With r2SCAN+D3, we obtain for glassy As54Te46 (remark: a learned potential made the glass) a calculated band gap E_g excluding band-tail states of 1.02 eV. With r2SCAN+D3, we obtain for amorphous Ge34As19Sb7S40 (remark: a learned potential made the glass) a calculated band gap E_g excluding band-tail states of 1.59 eV. Calculations on glassy Ge18Si10S72 with hybrid DFT (HSE06) (remark: a learned potential made the glass) yield a calculated band gap E_g excluding band-tail states of 3.29 eV. With hybrid DFT (HSE06), we obtain for glassy As24Sb13Ge11.5Te51.5 (remark: a learned potential made the glass) a calculated band gap E_g excluding band-tail states of 1.29 eV.